Simulation summary

Within r2SCAN ΔSCF on r2SCAN+rVV10 geometries, a surface Ga atom (bonded to 3 O, and to N of the adsorbate; 1.9 Å below the adsorbate-free surface's top heavy atom) beside intact adsorbed Ta(NMe2)5 on clean a-InGaZnO4 slab (coverage 0.86 per nm²) (remark: its lab check passed, but had no case like this; one small patch, and a learned potential made the glass; partly dissociated, with a bond stretched by over 18%; its calibration, in a metal, may not carry over; at best metastable, as a reacted form is lower; a bond of the surface opens) is found to have a binding energy E_b of the gallium 2p3/2 level with respect to the vacuum level of the surface without adsorbates (calibrated to one measured line) of 1122.82 eV.